Simulation summary

Calculations on the gas-phase protolysis InCp + HI → InI + CpH with ωB97X-D3(BJ) yield a molar reaction entropy Δ$_{r}$S at T = 298 K and p = 1 bar of 21.9 J/(mol K) and a zero-point energy correction to the reaction enthalpy of 13.2 kJ/mol. Calculations on the gas-phase protolysis SiCl(CH3)2(N(CH3)2) + HCl → SiCl2(CH3)(N(CH3)2) + CH4 with ωB97X-D3(BJ) yield a molar reaction entropy Δ$_{r}$S at T = 298 K and p = 1 bar of 0.1 J/(mol K) and a zero-point energy correction to the reaction enthalpy of 7.4 kJ/mol. Calculations on the gas-phase reaction of MeCpPtMe3 with Al(CH$_{3}$)$_{2}$Cl to give MeCpPtMe2Cl and Al(CH$_{3}$)$_{3}$ with ωB97X-D3(BJ) yield a molar reaction entropy Δ$_{r}$S at T = 298 K and p = 1 bar of -3.2 J/(mol K). With ωB97X-D3(BJ), we obtain for the silylation channel of the gas-phase MoF$_{6}$ + Si$_{2}$Cl$_{6}$ reaction leading to Mo(SiCl$_{3}$)F$_{5}$ + SiCl$_{3}$F a molar reaction entropy Δ$_{r}$S at T = 298 K and p = 1 bar of 21.7 J/(mol K) and a zero-point energy correction to the reaction enthalpy of 1.4 kJ/mol. With ωB97X-D3(BJ), we obtain for the protonolysis reaction BBr$_{3}$(g) + CH$_{3}$CH$_{2}$OH(g) → BBr$_{2}$OCH$_{2}$CH$_{3}$(g) + HBr(g) a molar reaction entropy Δ$_{r}$S at T = 298 K and p = 1 bar of -12.2 J/(mol K) and a zero-point energy correction to the reaction enthalpy of -7.0 kJ/mol. Calculations on CpNiNO + N$_{2}$H$_{4}$ → Ni(NH$_{2}$NH)(NO) + CpH (gas phase) with ωB97X-D3(BJ) (remark: spin-contaminated) yield a molar reaction entropy Δ$_{r}$S at T = 298 K and p = 1 bar of 39.7 J/(mol K) and a zero-point energy correction to the reaction enthalpy of -7.8 kJ/mol. With ωB97X-D3(BJ), we obtain for the gas-phase reaction Ti(CH$_{3}$CH(CH$_{3}$)O)4 + N$_{2}$H$_{4}$ → Ti(CH$_{3}$CH(CH$_{3}$)O)3(NH$_{2}$NH) + CH$_{3}$CH(CH$_{3}$)OH a molar reaction entropy Δ$_{r}$S at T = 298 K and p = 1 bar of 10.7 J/(mol K) and a zero-point energy correction to the reaction enthalpy of -1.7 kJ/mol. Calculations on the protonolysis reaction Al(C$_{2}$H$_{5}$)$_{2}$Cl(g) + HCl(g) → Al(C$_{2}$H$_{5}$)Cl$_{2}$(g) + C$_{2}$H$_{6}$(g) with ωB97X-D3(BJ) yield a molar reaction entropy Δ$_{r}$S at T = 298 K and p = 1 bar of 7.5 J/(mol K) and a zero-point energy correction to the reaction enthalpy of 13.2 kJ/mol. With ωB97X-D3(BJ), we obtain for the gas-phase protolysis TaH3Cp2 + HCl → TaH3CpCl + CpH a molar reaction entropy Δ$_{r}$S at T = 298 K and p = 1 bar of 57.5 J/(mol K) and a zero-point energy correction to the reaction enthalpy of 3.0 kJ/mol. With ωB97X-D3(BJ), we obtain for the gas-phase reaction of IrF₆ with (CH₃)₂NNH₂ to form Ir(CH₃N(CH₃)NH)F₅ by proton transfer and HF elimination (remark: spin-contaminated) a molar reaction entropy Δ$_{r}$S at T = 298 K and p = 1 bar of 3.4 J/(mol K) and a zero-point energy correction to the reaction enthalpy of -8.2 kJ/mol. Calculations on the gas-phase ligand exchange Sn(CH3)4 + Si(CH3)3(N(CH3)2) → Sn(N(CH3)2)(CH3)3 + Si(CH3)4 with ωB97X-D3(BJ) yield a molar reaction entropy Δ$_{r}$S at T = 298 K and p = 1 bar of -5.9 J/(mol K) and a zero-point energy correction to the reaction enthalpy of -0.9 kJ/mol. With ωB97X-D3(BJ), we obtain for the gas-phase addition of N$_{2}$H$_{4}$ onto Mo((CH$_{3}$)$_{3}$CN)2(N(CH$_{3}$)$_{2}$)2, yielding the adduct Mo((CH$_{3}$)$_{3}$CNH)((CH$_{3}$)$_{3}$CN)(N(CH$_{3}$)$_{2}$)2(NH$_{2}$NH) a molar reaction entropy Δ$_{r}$S at T = 298 K and p = 1 bar of -206.4 J/(mol K) and a zero-point energy correction to the reaction enthalpy of 8.8 kJ/mol. With ωB97X-D3(BJ), we obtain for the gas-phase abstraction Rh(EtCp)(CO)2 + H → Rh(cyclo[C(CHCH3)CHCHCHCH])(CO)2 + H2 a molar reaction entropy Δ$_{r}$S at T = 298 K and p = 1 bar of 26.1 J/(mol K) and a zero-point energy correction to the reaction enthalpy of -11.5 kJ/mol. With ωB97X-D3(BJ), we obtain for the protonolysis reaction In(CH$_{3}$)(NH$_{2}$)$_{2}$(g) + NH$_{3}$(g) → In(NH$_{2}$)$_{3}$(g) + CH$_{4}$(g) a molar reaction entropy Δ$_{r}$S at T = 298 K and p = 1 bar of -26.5 J/(mol K) and a zero-point energy correction to the reaction enthalpy of 0.0 kJ/mol. Calculations on WF$_{6}$ + In(CH$_{3}$)$_{3}$ → W(CH$_{3}$)F$_{5}$ + In(CH$_{3}$)$_{2}$F (gas-phase ligand exchange) with ωB97X-D3(BJ) yield a molar reaction entropy Δ$_{r}$S at T = 298 K and p = 1 bar of 20.4 J/(mol K) and a zero-point energy correction to the reaction enthalpy of 2.4 kJ/mol. Calculations on the gas-phase silylation Ni(dmap)2 + SiH2Cl2 → Ni(SiHCl2)(dmap) + Hdmap (Hdmap: 1-dimethylamino-2-propanol, dmap: 1-dimethylamino-2-propoxide) with ωB97X-D3(BJ) (remark: a ground state's spin is unsure) yield a molar reaction entropy Δ$_{r}$S at T = 298 K and p = 1 bar of 69.2 J/(mol K) and a zero-point energy correction to the reaction enthalpy of 1.5 kJ/mol.